compound, space group, functional, result, experimental value
KSnAs, P63mc, Boltzmann equation in r2SCAN+rVV10, "share of the lattice thermal conductivity that is tunnelling between modes at 300 K by the Boltzmann equation in r2SCAN 2.04 %; ratio of the lattice thermal conductivity in r2SCAN with dispersion forces at 300 K in the best direction to that in the worst 1.85; lattice thermal conductivity in r2SCAN with dispersion forces at 300 K in the worst direction 2.19 W/(m K); mean width of the phonons, as a share of their frequency, in r2SCAN with dispersion forces at 300 K 1.5 %; mean lattice thermal conductivity at 300 K by the Boltzmann equation in r2SCAN 3.43 W/(m K)", -
SmZnPO, R-3m, Boltzmann equation in r2SCAN, "share of the lattice thermal conductivity that is tunnelling between modes at 300 K by the Boltzmann equation in r2SCAN 1.59 %; ratio of the best direction's lattice thermal conductivity to the worst's at 300 K by the Boltzmann equation in r2SCAN 1.85; lattice thermal conductivity in r2SCAN at 300 K in the worst direction 5.82 W/(m K); mean width of the phonons, as a share of their frequency, at 300 K by the Boltzmann equation in r2SCAN 1.78 %; mean lattice thermal conductivity at 300 K by the Boltzmann equation in r2SCAN 9.12 W/(m K)", -
ordered Mg0.5Zn0.5S, #115, Boltzmann equation in r2SCAN+rVV10, "share of the lattice thermal conductivity that is tunnelling between modes at 300 K by the Boltzmann equation in r2SCAN 0.54 %; ratio of the best direction's lattice thermal conductivity to the worst's at 300 K by the Boltzmann equation in r2SCAN 1.24; lattice thermal conductivity in its worst direction at 300 K by the Boltzmann equation in r2SCAN 15.45 W/(m K); mean width of the phonons, as a share of their frequency, at 300 K by the Boltzmann equation in r2SCAN 1.01 %; mean lattice thermal conductivity in r2SCAN with dispersion forces at 300 K 17.94 W/(m K)", -
InSnTe, #166, Boltzmann equation in r2SCAN+rVV10, "share of the lattice thermal conductivity that is tunnelling between modes at 300 K by the Boltzmann equation in r2SCAN 0.78 %; ratio of the lattice thermal conductivity in r2SCAN with dispersion forces at 300 K in the best direction to that in the worst 4.8; lattice thermal conductivity in r2SCAN with dispersion forces at 300 K in the worst direction 1.27 W/(m K); mean width of the phonons, as a share of their frequency, in r2SCAN with dispersion forces at 300 K 1.3 %; mean lattice thermal conductivity at 300 K by the Boltzmann equation in r2SCAN 4.48 W/(m K)", -
La3GdO, #221, Boltzmann equation in r2SCAN, "share of the lattice thermal conductivity that is tunnelling between modes at 300 K by the Boltzmann equation in r2SCAN 1.63 %; mean width of the phonons, as a share of their frequency, at 300 K by the Boltzmann equation in r2SCAN 1.20 %", -
Sr5Ga6O14, #14, Boltzmann equation in r2SCAN, "share of the lattice thermal conductivity that is tunnelling between modes at 300 K by the Boltzmann equation in r2SCAN 39.18 %; ratio of the lattice thermal conductivity in r2SCAN at 300 K in the best direction to that in the worst 1.55; lattice thermal conductivity in r2SCAN at 300 K in the worst direction 1.07 W/(m K); mean width of the phonons, as a share of their frequency, in r2SCAN at 300 K 3.3 %", -
ZrTi2N4, #63, Boltzmann equation in r2SCAN, "share of the lattice thermal conductivity that is tunnelling between modes at 300 K by the Boltzmann equation in r2SCAN 9.40 %; mean width of the phonons, as a share of their frequency, at 300 K by the Boltzmann equation in r2SCAN 3.44 %", -
Y6WO12, #148, Boltzmann equation in r2SCAN, "share of the lattice thermal conductivity that is tunnelling between modes at 300 K by the Boltzmann equation in r2SCAN 11.86 %; ratio of the best direction's lattice thermal conductivity to the worst's at 300 K by the Boltzmann equation in r2SCAN 1.33; lattice thermal conductivity in its worst direction at 300 K by the Boltzmann equation in r2SCAN 4.06 W/(m K); mean width of the phonons, as a share of their frequency, at 300 K by the Boltzmann equation in r2SCAN 2.47 %; mean lattice thermal conductivity at 300 K by the Boltzmann equation in r2SCAN 4.51 W/(m K)", -
m-ZrO2, -, Boltzmann equation in r2SCAN, "share of the lattice thermal conductivity that is tunnelling between modes at 300 K by the Boltzmann equation in r2SCAN 4.36 %; ratio of the best direction's lattice thermal conductivity to the worst's at 300 K by the Boltzmann equation in r2SCAN 1.34; lattice thermal conductivity in its worst direction at 300 K by the Boltzmann equation in r2SCAN 8.69 W/(m K); mean width of the phonons, as a share of their frequency, at 300 K by the Boltzmann equation in r2SCAN 1.59 %; mean lattice thermal conductivity at 300 K by the Boltzmann equation in r2SCAN 10.26 W/(m K)", "thermal conductivity 7.1 W/(m K) (monoclinic, ceramic, 298 K, undoped)"
Er2GeO5, #14, Boltzmann equation in r2SCAN, "share of the lattice thermal conductivity that is tunnelling between modes at 300 K by the Boltzmann equation in r2SCAN 10.35 %; ratio of the best direction's lattice thermal conductivity to the worst's at 300 K by the Boltzmann equation in r2SCAN 1.51; lattice thermal conductivity in its worst direction at 300 K by the Boltzmann equation in r2SCAN 3.02 W/(m K); mean width of the phonons, as a share of their frequency, at 300 K by the Boltzmann equation in r2SCAN 2.16 %; mean lattice thermal conductivity in r2SCAN at 300 K 3.84 W/(m K)", -
ordered BeGe0.5Si0.5As2, #82, Boltzmann equation in r2SCAN, "share of the lattice thermal conductivity that is tunnelling between modes at 300 K by the Boltzmann equation in r2SCAN 0.08 %; ratio of the best direction's lattice thermal conductivity to the worst's at 300 K by the Boltzmann equation in r2SCAN 1.05; lattice thermal conductivity in its worst direction at 300 K by the Boltzmann equation in r2SCAN 56.18 W/(m K); mean width of the phonons, as a share of their frequency, at 300 K by the Boltzmann equation in r2SCAN 0.27 %; mean lattice thermal conductivity in r2SCAN at 300 K 58.17 W/(m K)", -
CaMg5Bi4, P-3m1, Boltzmann equation in r2SCAN+rVV10, "share of the lattice thermal conductivity that is tunnelling between modes at 300 K by the Boltzmann equation in r2SCAN 8.34 %; ratio of the lattice thermal conductivity in r2SCAN with dispersion forces at 300 K in the best direction to that in the worst 1.13; mean width of the phonons, as a share of their frequency, in r2SCAN with dispersion forces at 300 K 4.6 %", -